According to hybrid DFT (HSE06), Ag_{i} in 2H-moly disulfide (remark: a lower state may be missing; a less sure level; may be too deep; less sure for a partly filled d or f shell; this method missed its lab check) has a (1+/0) donor level above the valence band of 1.30 eV and a (1+/0) donor level below the conduction band of 0.15 eV.
At the r2SCAN with HSE06 band edges level, W_{i} in zircon-type ZrSiO4 (remark: a lower state may be missing; spin-orbit coupling matters here, and is left out; less sure for a partly filled d or f shell; the carriers may be the host's own; a charge may not be stable; the host's gap may be too narrow) shows a (2-/4-) transition level above the valence band of 5.97 eV and a (2-/4-) transition level below the conduction band of 0.48 eV.
At the r2SCAN+rVV10 + SOC level, I on S's site in free-standing monolayer 1T-SnS2 (remark: such values missed their lab check) shows a (1+/0) donor level above the valence band of 1.52 eV, a (1+/0) donor level below the conduction band of 0.43 eV and a (+1/0) charge transition level relative to the vacuum level of -5.59 eV.
According to r2SCAN with HSE06 band edges, Ag_{Ga} in ZB gallium monoarsenide (remark: spin-orbit coupling matters here, and is left out; less sure for a partly filled d or f shell) has a (1-/2-) double acceptor level above the valence band of 0.63 eV and a (1-/2-) double acceptor level below the conduction band of 0.73 eV. Experiment gives GaAs (F-43m) a defect level above the valence band of 0.238 eV (for Ag, acceptor, second of two levels).
According to DFT (r2SCAN), W_{Hf} in ordered Hf0.5Zr0.5O2 (Pc) (net spin 1 μB at charge +1 and 2 μB at charge 0) (remark: this method missed its lab check) has a (1+/0) donor level above the valence band of 2.77 eV and a (1+/0) donor level below the conduction band of 1.70 eV.
According to r2SCAN with HSE06 band edges, Sb_{Al} in ordered Ga0.125Al0.875N (Cm) (an ordered alloy, on the 4b site with 4 N neighbours at a mean 1.89 Å) (remark: an unsure finite-size correction; the host's gap may be too narrow) has a (2+/1+) double donor level above the valence band of 3.04 eV and a (2+/1+) double donor level below the conduction band of 2.19 eV.
According to hybrid DFT (HSE06), Mo_{Dy} in C-type dysprosium sesquioxide (on the 8a site with 6 O neighbours at a mean 2.28 Å) (remark: less sure for a partly filled d or f shell; the host's gap may be too narrow) has a (3+/2+) triple donor level above the valence band of 1.85 eV, a (3+/2+) triple donor level below the conduction band of 3.62 eV, a (2+/1+) double donor level above the valence band of 2.62 eV, a (2+/1+) double donor level below the conduction band of 2.85 eV, a (1+/0) donor level above the valence band of 3.28 eV and a (1+/0) donor level below the conduction band of 2.19 eV.
At the r2SCAN with HSE06 band edges level, C_{i} in o-hafnium(IV) oxide (Pca21) (remark: a lower state may be missing; an unsure finite-size correction; the host's gap may be too narrow) shows a (4+/2+) transition level above the valence band of 2.44 eV and a (4+/2+) transition level below the conduction band of 3.65 eV.
At the hybrid DFT (HSE06) level, W_{i} in bixbyite yttrium sesquioxide (remark: a lower state may be missing; spin-orbit coupling matters here, and is left out; less sure for a partly filled d or f shell; an unsure finite-size correction; a charge may not be stable; the host's gap may be too narrow; this method missed its lab check) shows a (6+/5+) transition level above the valence band of 1.52 eV and a (6+/5+) transition level below the conduction band of 4.13 eV.
According to HSE06 + a hydrogenic model with r2SCAN's band mass, Cl on O's site in alpha-Ga2O3 (R-3c) (remark: the host's gap may be too narrow; this method missed its lab check) has a (1+/0) donor level above the valence band of 4.62 eV and a (1+/0) donor level below the conduction band of 0.02 eV.
At the r2SCAN with HSE06 band edges level, Zn on Al's site in YAl3N4 (Cm) (an ordered alloy, on the 2a site with 4 N neighbours at a mean 1.96 Å) (remark: may be too deep; the host's gap may be too narrow; this method missed its lab check) shows a (0/1-) acceptor level above the valence band of 0.97 eV and a (0/1-) acceptor level below the conduction band of 2.74 eV.
According to r2SCAN with HSE06 band edges, Mn_{Zr} in monoclinic zirconium(IV) oxide (remark: less sure for a partly filled d or f shell; the carriers may be the host's own; a charge may not be stable; the host's gap may be too narrow; this method missed its lab check) has a (2+/1+) double donor level above the valence band of 0.46 eV and a (2+/1+) double donor level below the conduction band of 4.75 eV.
At the DD-r2SCAN level, interstitial H in zinc-blende InP (F-43m) (net spin 1 μB at charge 0 and 0 μB at charge -1, in a metastable form at charge 0) (remark: one charge is never the lowest (negative U)) shows a (0/1-) acceptor level above the valence band of 0.57 eV and a (0/1-) acceptor level below the conduction band of 0.90 eV.
At the hybrid DFT (HSE06) level, H_{N} in silicon carbodiimide nitride (Si2CN4) (Aea2) (on the 8b site with 1 C neighbours at a mean 1.21 Å) (remark: the host's gap may be too narrow) shows a (2+/0) transition level above the valence band of 1.16 eV and a (2+/0) transition level below the conduction band of 4.65 eV.
At the hybrid DFT (HSE06) level, interstitial Cu in anatase TiO2 (I41/amd) (remark: a lower state may be missing; less sure for a partly filled d or f shell; the host's gap is unsure; this method missed its lab check) shows a (3+/2+) triple donor level above the valence band of 1.30 eV, a (3+/2+) triple donor level below the conduction band of 2.39 eV, a (2+/1+) double donor level above the valence band of 3.14 eV and a (2+/1+) double donor level below the conduction band of 0.55 eV.
At the r2SCAN+rVV10 on r2SCAN geometries level, amorphous Nb2O5 with one added Cu atom (mean over cells' lowest sites) (remark: not checked against measurements; a learned potential made the glass) shows a (2+/1+) double donor level above the valence band of 2.02 eV.
At the r2SCAN with HSE06 band edges + a hydrogenic model with r2SCAN's band mass level, La_{Zn} in B4 zinc monoxide (remark: less sure for a partly filled d or f shell; the host's gap may be too narrow; this method missed its lab check) shows a (1+/0) donor level above the valence band of 2.51 eV and a (1+/0) donor level below the conduction band of 0.03 eV.
At the DD-RSH-CAM level, Zn_{i} in sapphire (aluminum(III) oxide) (remark: a lower state may be missing; the host's gap may be too wide; this method missed its lab check) shows a (2+/0) transition level above the valence band of 7.95 eV, a (2+/0) transition level below the conduction band of 2.03 eV, a (0/2-) transition level above the valence band of 9.02 eV, a (0/2-) transition level below the conduction band of 0.96 eV, a (2-/4-) transition level above the valence band of 9.31 eV and a (2-/4-) transition level below the conduction band of 0.67 eV.
At the rev-vdW-DF2 level, As_Se in free-standing monolayer 2H-MoSe2 (remark: such values missed their lab check) shows a (0/1-) acceptor level above the valence band of 0.42 eV, a (0/1-) acceptor level below the conduction band of 1.07 eV and a (0/-1) charge transition level relative to the vacuum level of -5.11 eV.
According to DD-r2SCAN, Te_{Si} in diamond cubic elemental silicon (net spin 0 μB at charge +2 and 1 μB at charge +1) has a (2+/1+) double donor level above the valence band of 0.67 eV and a (2+/1+) double donor level below the conduction band of 0.48 eV. As measured, Si (Fd-3m) has a defect level above the valence band of 0.73 eV (for Te, double donor, Te+/Te2+ (A-center), optical threshold, approximate, photo-ESR) and a defect level below the conduction band of 198.8 meV (for Te, double donor, 0/+, isolated, ground state 1s(A1)).
According to r2SCAN with HSE06 band edges + a hydrogenic model with r2SCAN's band mass, Al on Zn's site in Zn2SnO4 (P4122) (on the 4a site with 6 O neighbours at a mean 2.13 Å) (remark: the host's gap may be too narrow; this method missed its lab check) has a (1+/0) donor level above the valence band of 3.24 eV and a (1+/0) donor level below the conduction band of 0.03 eV.
At the rev-vdW-DF2 level, Sb_Sn substitutional impurity in free-standing monolayer SnS with a puckered honeycomb lattice (remark: such values missed their lab check) shows a (1+/1-) transition level above the valence band of 1.17 eV, a (1+/1-) transition level below the conduction band of 0.33 eV and a (+1/-1) charge transition level relative to the vacuum level of -3.62 eV.
At the DD-RSH-CAM level, Sn on C's site in 3C-SiC (F-43m) shows a (3+/2+) triple donor level above the valence band of 0.34 eV, a (3+/2+) triple donor level below the conduction band of 2.10 eV, a (2+/1+) double donor level above the valence band of 0.66 eV, a (2+/1+) double donor level below the conduction band of 1.78 eV, a (1+/0) donor level above the valence band of 1.11 eV and a (1+/0) donor level below the conduction band of 1.34 eV.
According to DFT (r2SCAN), V_{N}-V_{Si} in β-trisilicon tetranitride (on the N site with 3 Si neighbours at a mean 1.73 Å, net spin 1 μB at charge -2 and 0 μB at charge -3) (remark: one charge is never the lowest (negative U); this method missed its lab check) has a (2-/3-) triple acceptor level above the valence band of 1.90 eV and a (2-/3-) triple acceptor level below the conduction band of 3.09 eV.